Simulation summary

Crystal & System & Functional & Bond length H-Si (at the defect) [Å] & Bond length F-H (at the defect) [Å] \\
\hline
zircon (ZrSiO$_4$) & complex of a hydrogen interstitial and oxygen-site fluorine, charge 0, C1 symmetry & HSE06 at r2SCAN's lattice & 1.452 & 2.019 \\